compound, space group, theory, unscreened plasma energy of free electrons [eV], least unscreened plasma energy over polarisations [eV], lowest plasmon [eV], plasmonic quality −ε1/ε2 at 633 nm, sunlight absorbed by an opaque piece [%], daylight through a 10 nm film [%]
In₃Ag₃Ca, Pmmn, DFT (r2SCAN), 4.74, 4.15, 10.21, 0.88, 27, 24